Simulation summary

Compound	System	Method	Remark	Segregation energy at the most stable site, relative to a substitutional site in bulk Ir (negative = favorable segregation) [eV]
Cl segregated at the Σ3 (112)[1-10] symmetric tilt grain boundary in fcc Ir	one solute atom per 0.72 nm²	r2SCAN	this method missed its lab check	-1.72